{"formula": "orthorhombic NaTl₃Br₄", "sg": "No. 65", "xc": "MACE-MPA-0 (machine-learned potential)", "ΔHf [eV per atom]": -1.17}
{"formula": "tetragonal Pd₂InGa", "sg": "No. 123", "xc": "MACE-MPA-0 (machine-learned potential)", "elastic modulus C44 [GPa]": 33.99, "Hill-averaged Poisson ratio": 0.398, "polycrystalline longitudinal sound velocity [km/s]": 3.728, "S-wave velocity of the polycrystalline material [km/s]": 1.534, "θD from elastic constants [K]": 203.2}
{"formula": "InGaV2O8", "sg": "C2/m", "xc": "PBEsol", "bulk modulus B0 [GPa]": 91}
{"formula": "monoclinic TaTiMo₂", "sg": "No. 12", "case": "lattice parameters set to TaWMo₂ values", "xc": "PBEsol", "electron-phonon resistivity at 300 K [μΩ-cm]": 15.4}
{"formula": "monoclinic Cu₂CdSiSeTe₃", "sg": "No. 8", "case": "-3% uniaxial strain parallel to [100]", "xc": "HSE06", "lowest optical phonon frequency at Γ (imaginary shown as negative) [1/cm]": 45.16}
{"formula": "rhombohedral La₂NCl", "sg": "No. 166", "xc": "LAK", "ΔHf [eV per atom]": -1.86}
{"formula": "monoclinic YLu₃C₂F₄", "sg": "No. 8", "xc": "PBEsol", "remark": "doubtful", "electron band mass [m₀]": 0.53}
{"formula": "B2 VRu", "sg": "No. 221", "xc": "OFR2", "average DOS within approximately ±0.2 eV of the Fermi level [states/eV per atom]": 1.598, "⟨vF⟩ [10⁵ m/s]": 3.022}